| Crystal | Symmetry | Functional | Remark | E_form [eV atom⁻¹] |
|---|---|---|---|---|
| TiPdNiIn intermetallic | F-43m | DFT-r2SCAN | - | -0.46 |
| Nb3Cr | P4/mmm | DFT-HSE06 | - | 0.30 |
| Lu2Mn3NiSn4 intermetallic | C222 | MACE-MPA-0 (machine-learned potential) | - | -0.16 |
| Mo2AlRh intermetallic | I4/mmm | DFT-PBEsol | - | -0.32 |
| HgCdSeTe | I2_12_12_1 | DFT-PBEsol | - | -0.31 |
| Rb2ZrCl6 (rubidium zirconium chloride) | P-3m1 | DFT-PBEsol | - | -2.03 |
| Pd2AuIn intermetallic | P4/mmm | PET-OMat-S (machine-learned potential) | - | -0.44 |
| CaAg3Zn2 | Cmmm | PET-OMAD-S (machine-learned potential) | - | -0.24 |
| Sc3NiAl4 intermetallic | Im-3m | DFT-r2SCAN | doubtful: it includes the strain energy of another functional's geometry | -0.34 |
| GaBi3Se3Te3 | Pm | DFT (LDA) | doubtful: it includes the strain energy of another functional's geometry | -0.23 |
| Nb3CON | Imm2 | DFT-r2SCAN | - | -1.32 |
| PtNiCoAl3 intermetallic | P4mm | MACE-MPA-0 (machine-learned potential) | - | -0.73 |
| RuWP2 | P63/mmc | DFT-r2SCAN | - | -0.44 |
| ordered GeSe0.25Te0.75 | P4/mmm | PET-OMAD-S (machine-learned potential) | - | -0.11 |
| MgCd4S2Se3 | R3m | TM | - | -0.70 |
| Au3Ag2In intermetallic | P-6m2 | BEEF-vdW | - | 0.02 |